Calculated properties

Within r2SCAN on HSE06 geometries, Be on Al's site next to a vacancy of N in wurtzite AlN (P63mc) (charge -1, spin 1/2, about Cs symmetry, nucleus: Al with 3 N at 1.90 to 1.91 Å, with the most spin) is found to have a quadrupole coupling eQVzz/h of ²⁷Al of -0.76 MHz and a net spin on the atom (in its Voronoi cell) of 0.272 electrons.
a molecule of N2 occupying an interstice in an amorphous oxide of In and Zn in the atomic ratio 1:5 was studied in HISS (remark: a learned potential made the glass; not checked against measurements; a lower hop is often missed; one hop doesn't show how mobile it is), where its standard deviation over sites beside voids of the lowest single-hop barrier (charge 0, N2 moves to another place) equals 0.58 eV.